{"formula": "SrCu2P2O6", "sg": "I4/mcm", "xc": "PBE", "density [g/cm³]": 3.749, "mean distance to the nearest neighbour [Å]": 1.753, "lattice constant a [Å]": 9.884, "lattice constant c [Å]": 6.759, "mean distance from the P site to its 3 nearest neighbours [Å]": 1.562}